Calculated properties

[ωB97M-V/SMD//B3LYP-D4] Si-O bond-breaking step in wet etching of Zr silicate by aqueous HF plus H₃O⁺ (cluster model SiF₃-OZr(OH)₃), 1 M pre-complexed etchant, +3 explicit H2O, associative route (remark: this method missed its lab check; the metal has fewer neighbors than in many solids, so may react far more easily than its film; the metal may hold too few waters; forms with a further bridge, which can be much lower, were left out): ΔG‡ at 25 °C (maximum rise in G from the reactants or any prior minimum) = 36.7 kJ mol⁻¹, decadic logarithm of the Eyring–Polanyi rate per bond in s⁻¹ at 25 °C with the pre-formed etchant complex at 1 mol dm⁻³ = 6.4
[HSE06] triclinic ordered GeSe₀.₇₅S₀.₂₅ (P-1, No. 2), gold on the germanium site (Au_{Ge}), ordered alloy, Wyckoff 2i, site coordination 1 S + 2 Se, d_avg = 2.53 Å: shortest Au–S bond length, q = 0 = 2.34 Å, displacement of Au from the lattice site in charge state 0 = 0.87 Å, shortest Au–S bond length, q = -1 = 2.41 Å, displacement of Au from the lattice site in charge state -1 = 0.89 Å, shortest Au–Ge bond length, q = -3 = 2.52 Å, displacement of Au from the lattice site in charge state -3 = 0.34 Å
[r2SCAN ΔSCF on r2SCAN+rVV10 geometries] bare CoSi2(111), ending in a Si-Co-Si trilayer, Br atom (in Br3Ti; bonded to Ti) of reacted TiBr4 (split into Br3Ti (on Co and Si) and Br (on Co and Si)), coverage 0.91 per nm² (remark: not checked against measurements; other products may be lower): Br 3d5/2 binding energy shift relative to Br bonded to Ti in gas-phase TiBr₄ (work function of the adsorbate-free surface added) = -2.71 eV, Br 3d5/2 BE shift, initial-state part (adsorbate-free surface WF added, reference: Br bonded to Ti in gas-phase TiBr₄) = -0.55 eV, Br 3d5/2 BE shift due to final-state effects, referenced to Br bound to Ti in TiBr₄ vapor (WF of the adsorbate-free surface added to the BE) = -2.16 eV
[HSE06] monoclinic HfO2 (P21/c), In on Hf's site next to Zr on Hf's site, charge +1, spin 1, about C1 symmetry, nucleus: O with 3 Hf at 2.10 to 2.15 Å and 1 O at 2.32 Å, 5.05 Å from the atom with the most spin: principal component of A(¹⁷O) with the smallest absolute value = 1.53 MHz, ¹⁷O A-tensor eigenvalue of intermediate magnitude = 2.02 MHz, ¹⁷O principal hyperfine coupling constant (largest in magnitude) = -77.6 MHz, core-polarisation term of the isotropic ¹⁷O HFCC = 22.6 MHz
[rev-vdW-DF2] Co(CH₂CHCH₂)(CO)₃ on Co/Si-terminated CoSi(100) with 5.1 preadsorbed CH₃ per nm², in-plane cell area 1.56 nm²: smallest bond length between Co of the adsorbate and Si of the surface = 2.39 Å, shortest bond between an Co atom of the adsorbate and an Co atom of the surface = 2.73 Å, smallest bond length between C of the adsorbate and Co of the surface = 1.78 Å, smallest bond length between C of the adsorbate and Si of the surface = 2.12 Å, smallest bond length between O of the adsorbate and Co of the surface = 2.02 Å, longest Co-C bond length in the adsorbate = 2.24 Å
[rev-vdW-DF2] reaction Mo(C6H6)(CO)3* + O* → Mo(cyclo[CCHCHCHCHCH])(CO)3* + OH* on Mo(110) precovered with 9.1 O per nm², in-plane cell area 1.75 nm² (remark: this method missed its lab check on clean surfaces' barriers; the barrier may be far too high, as the path may not begin at the reactant's lowest pose; the clean surface's cell may differ in width; it binds differently on the clean surface): change in transition-state energy from the clean surface, with both energies relative to the gas = 1.78 eV
[DD-r2SCAN] α-quartz silica (P3₂21, No. 154), pair made of carbon on the silicon site and the sodium interstitial (C_{Si}–Naᵢ), most stable geometry for each charge state (remark: the supercell may bias an open shell's anisotropy; not checked against measurements): P_min (q = 0), lowest principal value of the elastic dipole tensor P_ij (P > 0 for expansion) = -5.6 eV, P_2 (q = 0), elastic dipole tensor eigenvalue with P_1 ≤ P_2 ≤ P_3 (positive for expansion) = 1.4 eV, highest principal component of the elastic dipole tensor, P_max (charge state 0, positive for expansion of the host) = 8.8 eV
[rev-vdW-DF2] SiH₂N(C(CH₃)(NCH₃))(CH₃) on the NiSi(010) surface terminated by both Ni and Si (axes b < a < c): net atoms-in-molecules (AIM) charge of the adsorbate = -1.35 e, Δφ on adsorption at 1.16 nm² per adsorbate = -0.94 eV, highest harmonic wavenumber of the adsorbate = 3016 1/cm
[PBEsol] H-covered Ge(001)-2×1, with its top layer of Si, band of the antisymmetric stretch of H bonded to two Si (one mode per cell) at the reacting site after the step H* + H* → H2(g) (with both atoms from the first of two neighbouring top atoms that aren't dimerised (SiH-H and SiH-H); each site atom also has an outer H), in-plane cell area of 2.6 nm² (remark: not checked against measurements; the product may have lower forms): per-cell infrared absorption intensity for light polarized normal to the surface = 2.1 km/mol
[binary-encounter-Bethe (BEB) theory on G0W0 levels//ωB97X-D3(BJ)] gaseous TiOCl, name: chlorooxotitanium (remark: not checked against measurements): Maxwellian-averaged ionization rate coefficient at an electron temperature of 2 eV = 2.7e-16 m³/s, Maxwellian-averaged ionization rate coefficient at an electron temperature of 3 eV = 2.2e-15 m³/s, Maxwellian-averaged ionization rate coefficient at an electron temperature of 5 eV = 1.4e-14 m³/s, Maxwellian-averaged ionization rate coefficient at an electron temperature of 10 eV = 6.8e-14 m³/s
[PBEsol] cubic Mo₃Al (Pm-3n, No. 223), randomly distributed O interstitials, N_defects/N_sites = 3.1/100: root-mean-square displacement of atoms from their ideal lattice positions = 0.09 Å, ε₁,max over all cells, relative to the perfect crystal at equal volume, ±2 points = 0.4 %, average interstitial–Al coordination number = 1, average interstitial–Mo coordination number = 3.1
[DD-PBE0 on HSE06 geometries] orthorhombic disilicon dinitride oxide (Cmc2₁, No. 36), pair made of boron on the silicon site and antisite nitrogen on the oxygen sublattice (B_{Si}–N_{O}), charge +1, spin 1/2, about C1 symmetry, nucleus: Si with 4 N at 1.66 to 1.77 Å, 1.75 Å from the atom with the most spin: atomic spin population (Voronoi partitioning) = 0.003 electrons
[r2SCAN] am-Ga₂O₃, Ga atom (bonded to 4 O; 2.85 Å from the defect) at an O vacancy holding one H (charge -1; as H on metal; the missing O was bonded to 3 Ga; nearest metals Ga at 1.4 Å, Ga at 1.5 Å, Ga at 2.6 Å, Ga at 2.8 Å and Ga at 3.4 Å) (remark: such values missed their lab check; a learned potential made the glass; the structure isn't a minimum in HSE06; metals trap two of the electrons; the sign means little, as η is near 1): gallium-71 quadrupolar coupling C_Q = -11.3 MHz, asymmetry parameter η of the electric field gradient tensor = 0.97
[RPBE//rev-vdW-DF2] CH₃CHCHC* → CH₂CHCHC* + H*, Al/Cu-terminated θ-CuAl₂(101) (remark: not checked against measurements; the surface itself rearranges): ΔE_r (each adsorbed species calculated separately) = 0.55 eV
[DD-PBE0 on HSE06 geometries] gallium arsenide, osmium on the gallium site (Os_{Ga}), charge 0, spin 1/2, about C3v symmetry, nucleus: Ga with 4 As at 2.45 to 2.46 Å, 4.09 Å from the atom with the most spin, mean of 3 alike (remark: sensitive to the k-mesh): atomic spin population (Voronoi partitioning) = 0.036 electrons
[CCSD(T)//ωB97X-D3(BJ)] gas-phase ion-pair formation e⁻ + SnCl2(NMe3) → SnCl(NMe3)⁺ + Cl⁻ + e⁻ (remark: not checked against measurements): 0 K thermochemical threshold energy = 6.55 eV
[PBEsol on r2SCAN geometries] hexagonal osmium (P6₃/mmc, No. 194), vacancy-assisted manganese migration, substituting for Os, as a complex with a vacant Os site (remark: the same calculation in r2SCAN missed its lab check on differences between solutes): activation energy of diffusion with equilibrium vacancies = 6.52 eV, activation energy of diffusion at a fixed vacancy concentration = 3.04 eV
[a mean-field microkinetic model on rev-vdW-DF2 (worse than guessing on published processes)] thermal ALD of Rh on Rh(100) from Rh(C2H4)2Cp, then H2, doses: 10 Pa for 2 s then 100 Pa for 10 s, with 5 s purges (remark: this model missed its lab check; the precursor already loosens a ligand as it lands; the model has no sink for the precursor's carbon, so any that stays limits growth; self-limited growth): net Rh atom uptake per ALD cycle at 400 °C = 1.3 atoms/nm²
[PBEsol] a-InGaZnO₄ surface at a coverage of 6.9 OH/nm², band of the Ti-O stretch of OH bonded to Ga and Ti (mixed with the Ga-O stretch of O bonded to Ga and Ti; one mode per cell) at the reacting site after the step O-H* + TiCl4 → O-TiCl3* + HCl, in-plane cell area of 1.2 nm² (remark: not checked against measurements; one small patch, and a learned potential made the glass; the product may have lower forms): per-cell infrared absorption intensity for light polarized normal to the surface = 37 km/mol
[DD-PBE0 on HSE06 geometries] monoclinic zirconia, cobalt on the zirconium site (Co_{Zr}), charge +2, spin 5/2, about C1 symmetry, nucleus: O with 3 Zr at 2.15 to 2.23 Å, 2.93 Å from the atom with the most spin (remark: a lower, rearranged state exists; the ground state is unsure): isotropic part of the ¹⁷O hyperfine tensor = -9.04 MHz, ¹⁷O anisotropic HFCC A_aniso (A∥ = A_iso + 2A_aniso) = -23.8 MHz, ¹⁷O quadrupole coupling constant = -12.7 MHz, atomic spin population (Voronoi partitioning) = 0.770 electrons
[HSE06 ΔSCF on r2SCAN+rVV10 geometries] clean (110) surface of InP, Hf atom (bonded to 4 N, and to P of the surface) of intact adsorbed Hf(NMe2)4, adsorbate coverage of 0.68 per nm² (remark: not checked against measurements; less sure for a transition metal in a compound): ΔBE(Hf 4f7/2) vs. Hf bound to 4 N in Hf(NMe2)4(g) = 0.56 eV
[r2SCAN + harmonic transition-state theory] Ga dangling bond (back-bonds to two As and one O) near Al₂O₃ on In₀.₅Ga₀.₅As(001) with a cation-terminated surface, 0.5 Å into the In0.5Ga0.5As from interface 1, the upper cation-terminated (001) face of In0.5Ga0.5As against Al2O3, total charge 0, reaction: among the atoms of Ga• + HCl, a step that breaks As-In, In-O, O-Al and Cl-H and forms In-O, In-Cl, Ga-H and Al-O (remark: one path at one site in one model; a more direct path may be much lower; an end point may not be fully relaxed; the reactants have a lower arrangement; only H's modes are counted; no tunnelling; not checked against measurements): KIE (k_H/k_D) of the forward reaction at 125 °C = 2.1, KIE (k_H/k_D) of the forward reaction at 400 °C = 1.7
[RPBE on r2SCAN geometries] orthorhombic iridium monosilicide (Pnma, No. 62), vacancy-assisted potassium migration, Si-site species + V_Si pair, cell setting with b < a < c (remark: the same calculation in r2SCAN missed its lab check; the whole cell distorts, so it may depend on the cell's size; may not be converged with the cell's size; an upper bound): activation energy of diffusion at a fixed vacancy concentration = 0.15 eV
[r2SCAN-D4/SMD//B3LYP-D4] the aqueous cleavage of the Al-O bond of AlF2(H2O)-OAl(OH)2(H2O) (a cluster model of Al2O3) by HF, 3 further explicit waters, etchant at 1 mol/L, a path on which the metal first binds the new group (remark: this method missed its lab check; includes the metal's uptake of water; the metal may hold too few waters; forms with a further bridge, which can be much lower, were left out): Gibbs energy change ΔG for forming the prereaction complex from the separated reactants at 25 °C = -44.0 kJ mol⁻¹, ΔG‡(TS1) vs. separated reactants (Al–F formation, 25 °C) = -13.8 kJ mol⁻¹, Gibbs free energy of the intermediate (bond intact, new non-water ligand on the metal) relative to the separated reactants at 25 °C = -62.4 kJ mol⁻¹, ΔG(isolated reactants → transition state 2) for cleavage of the Al–O bond at 25 °C = -22.7 kJ mol⁻¹
[r2SCAN+rVV10//rev-vdW-DF2] reaction Ir(MeCp)(cod)* → Ir(cyclo[CCH2CH2CHCHCH2CH2CH])(MeCp)* + H* on Ir(111) precovered with 3.7 NH per nm², 1.61 nm² cell, cod: 1,5-cyclooctadiene (remark: the same calculation in rev-vdW-DF2 missed its lab check on clean surfaces' barriers; the layer has a lower arrangement that the search missed; the search may have missed a lower arrangement of the layer): activation energy from the adsorbed reactant = 0.94 eV
[HSE06 on r2SCAN geometries] cubic silicon (Fd-3m, No. 227), Au substituting for Si at the 90° Shockley partial, Burgers vector 1/6⟨112⟩, line along ⟨110⟩, glide plane (111), core structure: glide set, with the single-period reconstruction, one defect per 15.4 Å of line (remark: the same calculation in r2SCAN missed its lab check): E_b to the dislocation (E_b > 0 attractive), E_F − E_VBM = 0.1 eV = 1.62 eV, E_b to the dislocation (E_b > 0 attractive), E_F − E_VBM = 0.98 eV = 1.68 eV
[ωB97M-V//r2SCAN+rVV10] clean (10-10) surface of GaN, etch step *GaCl + Cl2(g) → *GaCl-Cl + Cl (on 1 N), where Cl is shared with Ga (Cl2 splitting its Cl-Cl bond; once the site has reacted with 1 Cl2), surface area of 0.99 nm² per cell (remark: not checked against measurements; a barrierless path may exist; a higher saddle may lie on the way; a lower path may exist; the saddle covers only a later part of the step): reaction barrier with respect to the path's starting point = 0.60 eV, E_TS relative to the separated reactants = -2.36 eV
[r2SCAN] alpha-alumina, pair made of carbon on the aluminum site and silicon on the aluminum site (C_{Al}–Si_{Al}), charge -1, C1 symmetry, local vibrational mode: the 2nd highest of 5 (remark: its lab check passed, but had no case like this): change in harmonic wavenumber when the defect's carbon-12 atom is replaced by carbon-13 = -1.0 1/cm, harmonic vibrational frequency shift on substituting ³⁰Si for the defect's ²⁸Si = -13.7 1/cm
[r2SCAN+rVV10] β-Si3N4(0001) with 6.0 NH2 and 6.0 NH per nm², band of the symmetric Si-N stretch of NH bonded to two Si (mixed with the skeletal bend at Si bonded to C, N and two O; antisymmetric Si-O stretch of O bonded to C and Si; the higher in wavenumber of 2 such; one mode per cell) at the reacting site after the step N-H* + Si(nPr)(OMe)3 → N-Si(nPr)(OMe)2* + MeOH, 1.5 nm² cell (remark: not checked against measurements; the product may have lower forms): per-cell infrared absorption intensity for light polarized normal to the surface = 1.2 km/mol
[harmonic transition-state theory on optB88-vdW//rev-vdW-DF2] surface reaction NH₃* + I* ⟶ NH₂* + HI* on the W(110) slab (remark: the same calculation in rev-vdW-DF2 missed its lab check on barriers; a lower path, on which other bonds change too, may exist): log₁₀(k_1/s⁻¹), forward step, per site with θ = 1 for each adsorbed reactant, T = 200 °C = -7.7, log₁₀(k_1/s⁻¹), forward step, per site with θ = 1 for each adsorbed reactant, T = 300 °C = -4.2, log₁₀(k_1/s⁻¹), forward step, per site with θ = 1 for each adsorbed reactant, T = 400 °C = -1.6, log10 of the site-normalized backward rate constant in s⁻¹ at unit coverages, 300 °C = 8.5
[RPBE on rescaled r2SCAN geometries] tetragonal ditungsten nitride (I4₁/amd, No. 141), freestanding [100]-oriented nanowire, 0.57 nm in diameter,, wire stoichiometry W₆N₃, 9 atoms in the 1D unit cell (remark: this method missed its lab check on elements' work functions; partly reconstructed from the ideal cut): work function = 3.97 eV
[HSE06] HfO2 on Ge(001), Ge atom (bonded to 3 Ge at 2.46 to 2.51 Å; 0.0 Å from the defect's centre; 0.4 Å into the Ge from the interface) at a Ge dangling bond (backed by three Ge) (charge 0; spin moment 1 μB; 0.4 Å into the Ge from the interface) in a stack (remark: one small model of the interface; includes a wider rearrangement of the stack): net charge on Ge from ground-state IAO population analysis = 0.10 e